First-principles data

Calculations on InGa4AlP6 in R3 (-2% biaxial strain in the (0001) plane) with DFT (PBEsol) yield a lattice constant a of 6.598 Å, a lattice constant c of 19.40 Å, a density of 4.130 g/cm³, a mean distance to the nearest neighbour of 2.341 Å, a shortest distance from Ga to its first shell of neighbours of 2.315 Å and a longest distance from Ga to its first shell of neighbours of 2.382 Å.

Calculations on orthorhombic RuSe2 in Pnnm, no. 58 (uniaxially strained by -1.6% along [010]) with DFT (PBEsol) (remark: without LO-TO splitting) yield a highest zone-center phonon of 298 cm⁻¹.

Calculations on tetragonal SnHfO2S in P4/mmm, no. 123 with SevenNet-0 (machine-learned potential) yield a formation energy of -1.95 eV per atom.

Calculations on In2GaAlS6 in P-6m2 with MACE-MPA-0 (machine-learned potential) yield a shear modulus (Hill average) of 30.59 GPa, a Young's modulus (Hill average) of 81.63 GPa, an elastic constant C11 of 119.6 GPa, an elastic constant C12 of 80.50 GPa, an elastic constant C13 of 47.06 GPa and an elastic constant C33 of 149.8 GPa.

With DFT (PBEsol), we obtain for orthorhombic CsGeI2Br in Pmmm, no. 47 a volume of 37.4 Å³ per atom.

With DFT (PBE), we obtain for cubic ordered Ge0.5Si0.5O2 in F-43m, no. 216 (fixed ZrSiO4 cell) a mean distance to the nearest neighbour of 1.747 Å and a mean distance from the Ge site to its 4 nearest neighbours of 1.868 Å.

Calculations on Ag2PdH4 in I4/mmm with PET-OMat-S (machine-learned potential) yield a formation energy of 0.15 eV per atom.

Calculations on cubic NaLaTi2O6 in Fm-3m, no. 225 (under 3 GPa pressure) with DFT (PBEsol) yield a volume of 11.3 Å³ per atom.

Calculations on tetragonal TaGe in I41md, no. 109 with DFT (PBE) yield an elastic constant C13 of 119.2 GPa, an elastic constant C33 of 201.8 GPa, an elastic constant C44 of 34.39 GPa and a Poisson's ratio (Hill average) of 0.378.

Calculations on Pt2CoIrSi8 in R3m with DFT (PBEsol) yield a density of 8.062 g/cm³, a mean distance to the nearest neighbour of 2.378 Å, a lattice constant a of 3.954 Å, a lattice constant c of 39.53 Å and a mean distance from the Pt site to its 8 nearest neighbours of 2.481 Å.

With DFT (PBE), we obtain for tetragonal Fe2As in P4/nmm a lattice constant a of 3.670 Å, a lattice constant c of 5.784 Å, a density of 7.955 g/cm³, a mean distance to the nearest neighbour of 2.404 Å, a shortest distance from As to its first shell of neighbours of 2.393 Å and a longest distance from As to its first shell of neighbours of 2.611 Å. Experimentally, it has a = 3.634, c = 5.985 Å (Cu2Sb type).

Calculations on MoReS4 in P-3m1 (at 1 GPa) with PBE+D3(BJ) yield a change in volume of -1.772 %.

With MACE-MPA-0 (machine-learned potential), we obtain for TiPbCSn in P3m1 (at 2 GPa) a volume of 20.8 Å³ per atom.

With PBE+D3(BJ), we obtain for Bi2Sb2S3Te3 in Cm a volume of 28.6 Å³ per atom.

With optB88-vdW, we obtain for cubic CuIn3 in Pm-3m, no. 221 (remark: doubtful: it includes the strain energy of another functional's geometry) an energy relative to the C2/m structure of 95.75 meV/atom.

With DFT (PBE), we obtain for tetragonal NiCu in I41/amd, no. 141 a mean Fermi velocity of 2.013 10⁵ m/s, a Drude plasma energy (mean over directions) of 3.708 eV, a Drude plasma energy (in the basal plane) of 3.886 eV, a Drude plasma energy (along c) of 3.321 eV, a resistivity times mean free path, ρλ (mean over directions) of 12.57 10⁻¹⁶ Ω m² and a resistivity times mean free path, ρλ (in the basal plane) of 12.51 10⁻¹⁶ Ω m².